amorphous HfO$_2$ with 6.7 F atoms/nm², F atom (bonded to C; one of 6 alike) of intact adsorbed hexafluoroacetylacetone (enol), θ = 0.84 nm⁻² by r²SCAN ΔSCF on r²SCAN+rVV10 geometries (remark: not checked against measurements; one small patch, and a learned potential made the glass; the surface is metastable, as it has a lower form; a bond of the surface opens) -> core-level F 1s binding-energy shift (relative to F bonded to C in gaseous Hhfac, a mean over 6 such atoms) -0.91 eV, initial-state part of the F 1s shift (relative to F bonded to C in gaseous Hhfac, a mean over 6 such atoms) 0.05 eV, final-state (screening) part of the F 1s shift (relative to F bonded to C in gaseous Hhfac, a mean over 6 such atoms) -0.96 eV